IrNi5 (P-62m), (0001) biaxial strain, ε_∥ = +1.5%, ε_⊥ = 0; DFT-r2SCAN; DOS within ~0.2 eV of E_F 1.274 states/eV per atom; spin polarization near the Fermi level -75.58 %; largest local spin magnetic moment μ_spin 0.892 μ_B; orbital magnetic moment of the most magnetic element 0.124 μ_B; strain-induced change in total energy 9.026 meV per atom; mean in-plane stress (negative in compression) 7.751 GPa